MoO₅Si (P2/c), (010) surface by r²SCAN+U+rVV10 -> γ_surf 0.32 J/m2
CuInP₄Si₄ (P1), (011) surface by DFT (r2SCAN) (remark: may be polar) -> γ_surf 1.13 J/m2